First-principles data

Compound, System, Theory, Result
isolated neutral Si–La atom pair, energetically lowest electronic state obtained, scalar-relativistic r2SCAN, highest occupied orbital energy (1.2 Å apart) -2.77 eV; highest occupied orbital energy (1.3 Å apart) -2.35 eV; highest occupied orbital energy (1.4 Å apart) -2.51 eV; highest occupied orbital energy (1.5 Å apart) -2.74 eV; highest occupied orbital energy (1.6 Å apart) -2.90 eV; highest occupied orbital energy (1.8 Å apart) -2.76 eV
isolated neutral Ba–Hg atom pair, energetically lowest electronic state obtained, scalar-relativistic r2SCAN, highest occupied orbital energy (2.6 Å apart) -2.93 eV; highest occupied orbital energy (2.8 Å apart) -2.80 eV; highest occupied orbital energy (3 Å apart) -2.67 eV; highest occupied orbital energy (3.25 Å apart) -2.94 eV; highest occupied orbital energy (3.5 Å apart) -3.02 eV
an isolated pair of neutral As and Sn atoms, lowest electronic state found, scalar-relativistic r2SCAN, highest occupied orbital energy (0.3 Å apart) -2.23 eV; highest occupied orbital energy (0.35 Å apart) -2.25 eV; highest occupied orbital energy (0.4 Å apart) -1.20 eV; highest occupied orbital energy (0.45 Å apart) -2.30 eV; highest occupied orbital energy (0.5 Å apart) -2.42 eV; highest occupied orbital energy (0.6 Å apart) -2.58 eV
an isolated pair of neutral Al and Hg atoms, lowest electronic state found, scalar-relativistic r2SCAN, highest occupied orbital energy (1.2 Å apart) -5.00 eV; highest occupied orbital energy (1.3 Å apart) -4.62 eV; highest occupied orbital energy (1.4 Å apart) -4.46 eV; highest occupied orbital energy (1.5 Å apart) -4.33 eV; highest occupied orbital energy (1.6 Å apart) -4.24 eV; highest occupied orbital energy (1.8 Å apart) -4.07 eV
isolated neutral Mg–Cl atom pair, energetically lowest electronic state obtained, scalar-relativistic r2SCAN, highest occupied orbital energy (1.5 Å apart) -4.20 eV; highest occupied orbital energy (1.6 Å apart) -4.32 eV; highest occupied orbital energy (1.8 Å apart) -4.57 eV; highest occupied orbital energy (2 Å apart) -4.84 eV
an isolated pair of neutral V and Te atoms, lowest electronic state found, scalar-relativistic r2SCAN, highest occupied orbital energy (0.7 Å apart) -3.84 eV; highest occupied orbital energy (0.8 Å apart) -3.46 eV; highest occupied orbital energy (0.9 Å apart) -4.48 eV; highest occupied orbital energy (1 Å apart) -4.12 eV; highest occupied orbital energy (1.1 Å apart) -5.32 eV; highest occupied orbital energy (1.2 Å apart) -4.60 eV
isolated neutral Mo–Sb atom pair, energetically lowest electronic state obtained, scalar-relativistic r2SCAN, highest occupied orbital energy (0.35 Å apart) -5.08 eV; highest occupied orbital energy (0.4 Å apart) -3.94 eV; highest occupied orbital energy (0.45 Å apart) -4.03 eV; highest occupied orbital energy (0.5 Å apart) -5.15 eV; highest occupied orbital energy (0.6 Å apart) -3.87 eV; highest occupied orbital energy (0.7 Å apart) -3.98 eV
isolated neutral N–Bi atom pair, energetically lowest electronic state obtained, scalar-relativistic r2SCAN, highest occupied orbital energy (1.1 Å apart) -3.21 eV; highest occupied orbital energy (1.2 Å apart) -4.05 eV; highest occupied orbital energy (1.3 Å apart) -4.80 eV; highest occupied orbital energy (1.4 Å apart) -5.38 eV; highest occupied orbital energy (1.5 Å apart) -5.81 eV; highest occupied orbital energy (1.6 Å apart) -6.13 eV
isolated neutral Cu–Pb atom pair, energetically lowest electronic state obtained, scalar-relativistic r2SCAN, highest occupied orbital energy (0.35 Å apart) -2.15 eV; highest occupied orbital energy (0.4 Å apart) -3.25 eV; highest occupied orbital energy (0.45 Å apart) -3.89 eV; highest occupied orbital energy (0.5 Å apart) -3.77 eV; highest occupied orbital energy (0.6 Å apart) -4.15 eV; highest occupied orbital energy (0.7 Å apart) -4.92 eV
isolated neutral Ru–Ag atom pair, energetically lowest electronic state obtained, scalar-relativistic r2SCAN, highest occupied orbital energy (0.35 Å apart) -5.56 eV; highest occupied orbital energy (0.4 Å apart) -4.93 eV; highest occupied orbital energy (0.45 Å apart) -4.82 eV; highest occupied orbital energy (0.5 Å apart) -4.74 eV; highest occupied orbital energy (0.6 Å apart) -4.60 eV; highest occupied orbital energy (0.7 Å apart) -4.46 eV
isolated neutral Cr–Fe atom pair, energetically lowest electronic state obtained, scalar-relativistic r2SCAN, highest occupied orbital energy (1.1 Å apart) -3.07 eV; highest occupied orbital energy (1.2 Å apart) -2.89 eV; highest occupied orbital energy (1.3 Å apart) -2.53 eV; highest occupied orbital energy (1.4 Å apart) -2.78 eV; highest occupied orbital energy (1.5 Å apart) -2.89 eV; highest occupied orbital energy (1.6 Å apart) -2.82 eV
an isolated pair of neutral P and Ge atoms, lowest electronic state found, scalar-relativistic r2SCAN, highest occupied orbital energy (1.8 Å apart) -6.63 eV; highest occupied orbital energy (2 Å apart) -6.21 eV
isolated neutral Mg–Hg atom pair, energetically lowest electronic state obtained, scalar-relativistic r2SCAN, highest occupied orbital energy (2 Å apart) -3.98 eV; highest occupied orbital energy (2.2 Å apart) -4.08 eV; highest occupied orbital energy (2.4 Å apart) -4.20 eV; highest occupied orbital energy (2.6 Å apart) -4.31 eV; highest occupied orbital energy (2.8 Å apart) -4.42 eV; highest occupied orbital energy (3 Å apart) -4.52 eV
isolated neutral Ne–S atom pair, energetically lowest electronic state obtained, scalar-relativistic r2SCAN, highest occupied orbital energy (1.4 Å apart) -5.63 eV; highest occupied orbital energy (1.5 Å apart) -5.81 eV; highest occupied orbital energy (1.6 Å apart) -5.97 eV; highest occupied orbital energy (1.8 Å apart) -5.84 eV; highest occupied orbital energy (2 Å apart) -6.01 eV; highest occupied orbital energy (2.2 Å apart) -6.15 eV
isolated neutral Be–Pt atom pair, energetically lowest electronic state obtained, scalar-relativistic r2SCAN, highest occupied orbital energy (1.6 Å apart) -5.28 eV
isolated neutral B–Pb atom pair, energetically lowest electronic state obtained, scalar-relativistic r2SCAN, highest occupied orbital energy (1.8 Å apart) -4.90 eV; highest occupied orbital energy (2 Å apart) -5.12 eV
isolated neutral K–Pb atom pair, energetically lowest electronic state obtained, scalar-relativistic r2SCAN, highest occupied orbital energy (0.7 Å apart) -3.66 eV; highest occupied orbital energy (0.8 Å apart) -2.72 eV; highest occupied orbital energy (0.9 Å apart) -3.35 eV; highest occupied orbital energy (1 Å apart) -3.38 eV; highest occupied orbital energy (1.1 Å apart) -3.35 eV; highest occupied orbital energy (1.2 Å apart) -3.26 eV
isolated neutral Sr–In atom pair, energetically lowest electronic state obtained, scalar-relativistic r2SCAN, highest occupied orbital energy (2.2 Å apart) -3.45 eV; highest occupied orbital energy (2.4 Å apart) -3.57 eV; highest occupied orbital energy (2.6 Å apart) -3.42 eV; highest occupied orbital energy (2.8 Å apart) -3.22 eV
an isolated pair of neutral Nb and I atoms, lowest electronic state found, scalar-relativistic r2SCAN, highest occupied orbital energy (2.4 Å apart) -4.11 eV
isolated neutral Zn–In atom pair, energetically lowest electronic state obtained, scalar-relativistic r2SCAN, highest occupied orbital energy (2.2 Å apart) -3.79 eV; highest occupied orbital energy (2.4 Å apart) -3.61 eV; highest occupied orbital energy (2.6 Å apart) -3.47 eV
isolated system of two neutral chromium atoms, energetically lowest electronic state obtained, scalar-relativistic r2SCAN, highest occupied orbital energy (1.8 Å apart) -4.44 eV
isolated neutral Cr–Au atom pair, energetically lowest electronic state obtained, scalar-relativistic r2SCAN, highest occupied orbital energy (0.7 Å apart) -4.15 eV; highest occupied orbital energy (0.8 Å apart) -3.42 eV; highest occupied orbital energy (0.9 Å apart) -3.36 eV; highest occupied orbital energy (1 Å apart) -3.68 eV; highest occupied orbital energy (1.1 Å apart) -4.14 eV; highest occupied orbital energy (1.2 Å apart) -4.00 eV
isolated neutral O–Lu atom pair, energetically lowest electronic state obtained, scalar-relativistic r2SCAN, highest occupied orbital energy (1.1 Å apart) -3.36 eV; highest occupied orbital energy (1.2 Å apart) -3.49 eV; highest occupied orbital energy (1.3 Å apart) -3.68 eV; highest occupied orbital energy (1.4 Å apart) -3.87 eV; highest occupied orbital energy (1.5 Å apart) -4.07 eV
isolated neutral Ti–Y atom pair, energetically lowest electronic state obtained, scalar-relativistic r2SCAN, highest occupied orbital energy (0.6 Å apart) -4.70 eV; highest occupied orbital energy (0.7 Å apart) -4.28 eV; highest occupied orbital energy (0.8 Å apart) -5.21 eV; highest occupied orbital energy (0.9 Å apart) -4.58 eV; highest occupied orbital energy (1 Å apart) -3.79 eV; highest occupied orbital energy (1.1 Å apart) -3.46 eV
isolated neutral Zn–Re atom pair, energetically lowest electronic state obtained, scalar-relativistic r2SCAN, highest occupied orbital energy (2.4 Å apart) -3.66 eV; highest occupied orbital energy (2.6 Å apart) -4.20 eV
an isolated pair of neutral Ca and Pb atoms, lowest electronic state found, scalar-relativistic r2SCAN, highest occupied orbital energy (0.3 Å apart) -4.77 eV; highest occupied orbital energy (0.35 Å apart) -4.58 eV; highest occupied orbital energy (0.4 Å apart) -3.30 eV; highest occupied orbital energy (0.45 Å apart) -2.95 eV; highest occupied orbital energy (0.5 Å apart) -2.99 eV; highest occupied orbital energy (0.6 Å apart) -3.33 eV
isolated neutral Sc–Ti atom pair, energetically lowest electronic state obtained, scalar-relativistic r2SCAN, highest occupied orbital energy (1.1 Å apart) -3.14 eV; highest occupied orbital energy (1.2 Å apart) -2.74 eV; highest occupied orbital energy (1.3 Å apart) -2.85 eV; highest occupied orbital energy (1.4 Å apart) -2.58 eV; highest occupied orbital energy (1.5 Å apart) -2.34 eV; highest occupied orbital energy (1.6 Å apart) -2.25 eV
isolated neutral Rb–Tc atom pair, energetically lowest electronic state obtained, scalar-relativistic r2SCAN, highest occupied orbital energy (0.8 Å apart) -5.79 eV; highest occupied orbital energy (0.9 Å apart) -5.82 eV; highest occupied orbital energy (1 Å apart) -5.13 eV; highest occupied orbital energy (1.1 Å apart) -5.13 eV; highest occupied orbital energy (1.2 Å apart) -5.27 eV; highest occupied orbital energy (1.3 Å apart) -4.32 eV
isolated neutral Al–Ga atom pair, energetically lowest electronic state obtained, scalar-relativistic r2SCAN, highest occupied orbital energy (0.5 Å apart) -6.51 eV; highest occupied orbital energy (0.6 Å apart) -6.69 eV; highest occupied orbital energy (0.7 Å apart) -6.61 eV; highest occupied orbital energy (0.8 Å apart) -5.99 eV; highest occupied orbital energy (0.9 Å apart) -5.59 eV; highest occupied orbital energy (1 Å apart) -5.31 eV
isolated neutral Cl–Tc atom pair, energetically lowest electronic state obtained, scalar-relativistic r2SCAN, highest occupied orbital energy (0.25 Å apart) -4.84 eV; highest occupied orbital energy (0.3 Å apart) -5.06 eV; highest occupied orbital energy (0.35 Å apart) -5.21 eV; highest occupied orbital energy (0.4 Å apart) -5.24 eV; highest occupied orbital energy (0.45 Å apart) -5.04 eV; highest occupied orbital energy (0.5 Å apart) -4.70 eV
isolated neutral Rh–In atom pair, energetically lowest electronic state obtained, scalar-relativistic r2SCAN, highest occupied orbital energy (0.8 Å apart) -5.57 eV; highest occupied orbital energy (0.9 Å apart) -5.79 eV; highest occupied orbital energy (1 Å apart) -5.33 eV; highest occupied orbital energy (1.1 Å apart) -4.92 eV; highest occupied orbital energy (1.2 Å apart) -4.39 eV; highest occupied orbital energy (1.3 Å apart) -4.21 eV
isolated neutral S–Cu atom pair, energetically lowest electronic state obtained, scalar-relativistic r2SCAN, highest occupied orbital energy (1.1 Å apart) -6.31 eV; highest occupied orbital energy (1.2 Å apart) -6.03 eV; highest occupied orbital energy (1.3 Å apart) -5.82 eV; highest occupied orbital energy (1.4 Å apart) -5.68 eV; highest occupied orbital energy (1.5 Å apart) -5.58 eV; highest occupied orbital energy (1.6 Å apart) -5.51 eV